{"formula": "C substituting for O, with H added, near the a-HfO2/a-InGaZnO4 interface", "case": "at a depth of 3.7 Å in amorphous InGaZnO4 from interface 2", "xc": "DFT-r2SCAN", "remark": "one site in one model; the passivant doesn't stay bonded at the defect; its depth differs with its charge; this method missed its lab check", "O-H bond length, charge state +7 [Å]": 1.002, "O-H stretch harmonic vibrational frequency in the +7 charge state [cm⁻¹]": 2990, "anharmonic O–H stretching frequency, charge state +7 [cm⁻¹]": 2542, "harmonic O–D stretching frequency, charge state +7 [cm⁻¹]": 2177, "anharmonic O-D stretching frequency, charge state +7 [cm⁻¹]": 1950}
{"formula": "H adatom on Ir(111) precovered with 7.8 Cl atoms per nm²", "case": "slab area 1.03 × 10⁻¹⁴ cm² per cell", "xc": "RPBE//rev-vdW-DF2", "remark": "the same calculation in rev-vdW-DF2 missed its lab check on clean surfaces; the search may have missed a lower arrangement of the layer", "formation energy referenced to gas-phase H2 [eV]": -0.02, "ΔE_ads relative to the clean surface (positive = weaker adsorption) [eV]": 0.36}
{"formula": "lanthanum-doped Hf0.25Zr0.75O2 in the polar Pca2_1 phase, La on 6.25% of cation sites with compensating V_O on 1.56% of O sites", "case": "no applied stress, one SQS realization with cell contents Zr23Hf7La2O63", "xc": "DFT-PBEsol", "average low-frequency dielectric constant at constant strain": 26.4, "long-axis (a) static dielectric constant, strain-clamped": 23.0, "static relative permittivity εr along the b axis at constant strain": 27.9, "static relative permittivity εr along the polar c-axis at constant strain": 28.1}
{"formula": "osmium-doped 2H-WSe2 (P63/mmc) at a doping level of 6.7×10²⁰ atoms/cm³ (4.17% W-site substitution)", "case": "bulk van der Waals crystal, ordered neutral dopants, lattice fixed at undoped-host r2SCAN+rVV10 values, mm2 (C2v) site, without spin-orbit coupling", "xc": "r²SCAN on r²SCAN+rVV10 geometries", "remark": "not checked against measurements", "average energy of the resonant Os d level in the conduction band (VBM = 0) [eV]": 1.58, "bottom of the Os d level in the conduction band, measured from the valence band maximum [eV]": 1.25, "upper edge of the osmium d resonance in the conduction band with respect to the valence-band maximum [eV]": 2.21, "fractional occupation of the Os d level in the conduction band [%]": 0.0, "fraction of the conduction-band Os d level localized on Os [%]": 31}
{"formula": "α-cristobalite SiO2(101) with 4.9 single Si-OH groups per nm²", "case": "reaction O-Hf(NEt2)3* + H → O-Hf(NEt2)2* + HNEt2 (ligand's removal by a hydrogen atom; following O-H* + Hf(NEt2)4 → O-Hf(NEt2)3* + HNEt2; the grafted Hf is bonded to one O and one OH of the surface), slab model with a 1.63 nm² lateral cell", "xc": "HSE06-D3(BJ)//r²SCAN+rVV10", "remark": "not checked against measurements; a lower path may exist", "forward barrier from the beginning of the reaction path [eV]": 0.46, "apparent activation energy (TS relative to the separated reactants) [eV]": 0.43, "reverse activation barrier measured from the adsorbed final state [eV]": 1.00, "overall kinetic barrier for reaction and desorption (largest cumulative climb between any state and a later one) [eV]": 0.59}
{"formula": "(0001) surface of β-Si3N4 with NH2 and NH coverages of 6.0 and 6.0 nm⁻²", "case": "C atom (in a molecule with no bond to the surface; bonded to N and 3 C) of intact adsorbed Ta(NtBu)(NEt2)3, at a coverage of 0.67/nm²", "xc": "PBEsol ΔSCF on r²SCAN+rVV10 geometries", "remark": "not checked against measurements", "core-level C 1s binding-energy shift (relative to C bonded to N and 3 C in gaseous Ta(NtBu)(NEt2)3) [eV]": -0.77}
{"formula": "simulation model 2 of a non-crystalline SiO2 layer over non-crystalline InGaZnO4", "case": "O atom (bonded to 2 Ga at 1.90 to 1.94 Å, 1 In at 2.17 Å and 1 Zn at 2.28 Å; 2.9 Å from the defect's centre; 1.7 Å into the amorphous InGaZnO4 from the interface) at an O vacancy with added N (charge -1; 2.2 Å into the amorphous InGaZnO4 from the interface) in a stack", "xc": "PBEsol ΔSCF on HSE06 geometries", "remark": "atoms' shifts narrowly missed their lab check; one small model of the interface; includes a wider rearrangement of the stack", "O 1s binding energy shift relative to the average inside the defect-free amorphous InGaZnO4 [eV]": -0.16, "initial-state part of ΔEB(O 1s) w.r.t. the mean EB of interior sites in amorphous InGaZnO4 with the defect absent [eV]": -0.24, "final-state contribution to the O 1s core-level shift relative to the mean line inside defect-free amorphous InGaZnO4 [eV]": 0.08}
{"formula": "pristine (010) facet of Pnma NiSi (smallest lattice constant b)", "case": "surface Si atom (bonded to 3 Ni, and to N of the adsorbate; 0.3 Å above the adsorbate-free surface's top heavy atom) beside intact adsorbed Ta(NtBu)(NEt2)3, at a coverage of 0.44/nm²", "xc": "r²SCAN+rVV10", "remark": "the thin slab distorts; the surface is metastable, as it has a lower form", "Si-Ni bond length (min) [Å]": 2.37, "max. Si-Ni bond distance [Å]": 2.45, "length of the Si-N bond to the adsorbed species [Å]": 1.93}
{"formula": "Mo", "sg": "Im-3m", "case": "ordered alloy with Al on 1 of 16 Mo sites, neutral Mo15Al cell of symmetry Pm-3m, in tension along [100], other stresses relaxed", "xc": "DFT-r2SCAN", "strain perpendicular to both the pulling direction and [010] at 1% axial extension [%]": -0.3, "strain perpendicular to both the pulling direction and [010] at 2.5% axial extension [%]": -0.7, "strain perpendicular to both the pulling direction and [010] at 5% axial extension [%]": -1.3, "strain perpendicular to both the pulling direction and [010] at 7.5% axial extension [%]": -2.0, "strain perpendicular to both the pulling direction and [010] at 10% axial extension [%]": -2.7, "strain perpendicular to both the pulling direction and [010] at 12.5% axial extension [%]": -3.5}
{"formula": "interstitial H near the interface of amorphous Al2O3 on β-Ga2O3(-201)", "case": "4.2 Å into the amorphous Al2O3 from interface 2, bonded to 1 O at charge +1, bonded to 2 Al at charge -1", "xc": "DFT-r2SCAN", "remark": "one site in one model; one charge is only metastable; the same calculation in HSE06 missed its lab check", "ε(+1/0) above the β-Ga2O3 valence band maximum [eV]": 5.39}
{"formula": "ZrAl3", "sg": "I4/mmm, No. 139", "case": "(001) cleavage, D0₂₃, asymmetric Al termination with 1 and 2 Al per surface cell on the two faces, cut spacing 2.14 Å", "xc": "DFT-r2SCAN", "dangling-bond density of the as-cut surface [per nm²]": 50.0, "elastic stiffness C′_33 (x′_3 along the plane normal) [GPa]": 224}
{"formula": "4H-SiC", "case": "S-for-C substitution adjacent to a missing C atom (S_C–v_C), hk configuration on C sites, total magnetic moment 0 μ_B for q = +2 and 1 μ_B for q = +1", "xc": "DD-r²SCAN", "remark": "such barriers missed their lab check, and real ones can be far lower", "activation barrier for capture of an electron at charge +2, Marcus model [eV]": 0.50, "classical activation energy for hole capture at charge +1, from the CC diagram [eV]": 0.62, "nonradiative hole capture barrier in the Marcus approximation, charge state +1 before capture [eV]": 0.25}
{"formula": "clean AlN(10-10)", "case": "etch step *AlCl2 + Cl2(g) → *AlCl2-Cl + Cl (on 1 Al and 1 N), where Cl is shared with Al (Cl2 splitting its Cl-Cl bond; once the site has reacted with 2 Cl2), periodic surface cell, 0.93 nm² in area", "xc": "RPBE//r²SCAN+rVV10", "remark": "not checked against measurements; a barrierless path may exist; a higher saddle may lie on the way; a lower path may exist; other bonds change too; the product is barely a minimum; the product isn't quite the equation's; the saddle covers only a later part of the step; the saddle covers only part of the step", "backward reaction barrier [eV]": 0.00}
{"formula": "GaMe3 adsorbed on GaN(10-10), with one NH2 on each top Ga and one H on each top N", "case": "coverage 1.01 per nm², intact", "xc": "r²SCAN+rVV10", "surface deformation energy [eV]": 0.37, "E_def(adsorbate) [eV]": 0.35, "interaction term of the adsorption energy, with adsorbate and surface in their deformed geometries [eV]": -1.90, "E_ads,nl (nonlocal dispersion part of the adsorption energy) [eV]": -0.39}
{"formula": "c-BN", "case": "Cr-for-B substitution (Cr_B), M_tot = 3 μ_B at q = 0, M_tot = 4 μ_B at q = -1", "xc": "DFT-r2SCAN", "remark": "such energies were too low in their lab check", "vertical emission energy for radiative electron capture at charge state 0 [eV]": 0.59, "vertical excitation energy from the defect level to the CBM, initial charge state -1 [eV]": 1.61, "vertical emission energy for radiative hole capture at charge state -1 [eV]": 3.38, "vertical hole photoionization energy of the defect in charge state 0 [eV]": 4.40}
{"formula": "diamond cubic Si", "case": "substitutional Ge atom adjacent to F at an interstitial site (Ge_Si–F_i), total magnetic moment 1 μB for q = 0 and 0 μB for q = -1, metastable configuration at q = 0", "xc": "DFT-HSE06", "remark": "one charge is never the lowest (negative U); the pair isn't bound at some charges; such values missed their lab check", "effective harmonic phonon energy of the q = 0 potential energy curve in the 0/-1 configuration coordinate diagram [meV]": 27, "Franck–Condon shift dFC in charge state -1, from the geometry of charge state 0 [eV]": 0.21, "Huang–Rhys factor for lattice relaxation after the charge-state change 0 → -1, evaluated in charge state -1": 6.6, "effective harmonic phonon energy of the q = -1 potential energy curve in the 0/-1 configuration coordinate diagram [meV]": 32, "luminescence band width at 0 K for capture of an electron by the defect with charge 0 [eV]": 0.20}
{"formula": "gaseous MoOClBr", "case": "name: bromochlorooxomolybdenum", "xc": "binary-encounter-Bethe (BEB) theory on G0W0 levels//ωB97X-D3(BJ)", "remark": "not checked against measurements", "kiz (Maxwellian, Te = 2 eV) [m³/s]": 3.3e-16, "kiz (Maxwellian, Te = 3 eV) [m³/s]": 2.9e-15, "kiz (Maxwellian, Te = 5 eV) [m³/s]": 2e-14, "kiz (Maxwellian, Te = 10 eV) [m³/s]": 1e-13}
{"formula": "CH3NCH* → CH2NCH* + H* on Al/Cu-terminated η2-CuAl(001) (axes b < c < a)", "xc": "r²SCAN+rVV10//rev-vdW-DF2", "remark": "not checked against measurements", "reaction energy at infinite separation of the adsorbed species [eV]": 0.52}
{"formula": "amorphous Ga-Zn oxide (Ga:Zn = 5:1)", "case": "O atom (neighbours Ga at 1.82 Å (which has 4 O), Ga at 1.95 Å (5 O), Ga at 1.96 Å (4 O); 3.38 Å from the defect) at an O vacancy holding one H (charge -1; as H on metal; the missing O was bonded to 2 Ga and 1 Zn; nearest metals Ga at 1.6 Å, Ga at 1.6 Å, Zn at 2.3 Å, Ga at 2.9 Å and Ga at 3.1 Å)", "xc": "HSE06 on r²SCAN geometries", "remark": "such values missed their lab check; a learned potential made the glass; metals trap two of the electrons", "electric quadrupole coupling constant C_Q of the O-17 nucleus [MHz]": 5.80, "EFG tensor asymmetry": 0.32}
{"formula": "monoclinic HfO2", "sg": "P2_1/c, No. 14", "case": "Ba-for-Hf substitution adjacent to a F-for-O substitution (Ba_Hf–F_O), O site surrounded by 3 Hf atoms averaging 2.08 Å away, m_tot(q = +1) = 0 μB, m_tot(q = 0) = 1 μB", "xc": "DFT-HSE06", "remark": "one charge is never the lowest (negative U); the host also self-traps holes; from an extrapolated curve; such barriers missed their lab check, and real ones can be far lower", "nonradiative hole capture barrier in the Marcus approximation, charge state 0 before capture [eV]": 0.25}
{"formula": "monoclinic ZrO2", "sg": "P2_1/c, No. 14", "case": "Se-for-O substitution (Se_O), O site surrounded by 4 Zr atoms averaging 2.21 Å away, m_tot(q = +5) = 1 μB, m_tot(q = +4) = 0 μB", "xc": "DD-r²SCAN", "remark": "it has rearranged away from the named sites; one charge is never the lowest (negative U); an unsure charge correction; the host itself traps this carrier about as well", "ε(5+/4+) − Ev [eV]": 0.58, "Ec − ε(5+/4+) [eV]": 5.43}
{"formula": "Mo5Si3-on-Mo5Si3(110) thermal ALD (Si-terminated starting surface, Mo(CO)6 pulse, then SiH4 pulse, then H2 pulse)", "case": "doses: 10 Pa for 2 s then 100 Pa for 10 s then 100 Pa for 10 s, with 5 s purges", "xc": "a mean-field microkinetic model on RPBE//rev-vdW-DF2 (worse than guessing on published processes)", "remark": "this model missed its lab check; growth from the precursor alone may be false; the model has no sink for the precursor's carbon, so any that stays limits growth; no growth of Mo5Si3; that may be false, as this functional puts deposition too far uphill", "net Mo growth per cycle at 100 °C [atoms/nm²]": 0.00, "net Si growth per cycle at 100 °C [atoms/nm²]": 0.00, "net Mo growth per cycle at 200 °C [atoms/nm²]": 0.00, "net Si growth per cycle at 200 °C [atoms/nm²]": 0.00, "net Mo growth per cycle at 300 °C [atoms/nm²]": 0.00, "net Si growth per cycle at 300 °C [atoms/nm²]": 0.00}
{"formula": "RhSi", "sg": "Pnma", "case": "W migration by the vacancy mechanism, on Rh's site, paired with a vacancy of Rh, axes b < a < c", "xc": "optB86b-vdW on r²SCAN geometries", "remark": "not checked against measurements; an upper bound; activation energies built on it missed their lab check", "energy barrier for migration parallel to [010] [eV]": 2.65, "upper bound on Em for in-plane migration in (001) [eV]": 2.84, "upper bound on the migration barrier for three-dimensional diffusion [eV]": 3.36, "highest saddle-point energy for solute jumps, relative to the most stable solute–vacancy pair [eV]": 2.35}
{"formula": "amorphous Ga-Zn oxide (Ga:Zn = 1:1)", "case": "O atom (bonded to 1 Ga and 2 Zn; 3.05 Å from the defect) at interstitial H (charge -1; as H on metal; nearest metals Zn at 1.6 Å, Zn at 1.8 Å, Ga at 3.1 Å, Ga at 3.1 Å and Zn at 3.3 Å)", "xc": "DFT-r2SCAN", "remark": "not checked against measurements; a learned potential made the glass; usually not the lowest form at this charge; without the cell's charged background, about 0.2 eV higher per unit of positive charge; with the core hole its sign may differ", "initial-state ΔBE(O 1s) vs. the O mean in the defect-free film [eV]": -0.63, "O 1s BE shift (initial state only, same atom, defective minus pristine) [eV]": -0.17}